compound & space group & method & formation energy [eV per atom] \\
\hline
Al3Cu2AsSe4 & I-4m2 & PBEsol & -0.55 \\
Rb3Na2Ni2F12 & R3m & r2SCAN+U & -2.49 \\
SrB2O3F2 & P21 & HSE06 & -3.08 \\
Lu6B14O21Cl18 & P1 & r2SCAN+rVV10 & -2.56 \\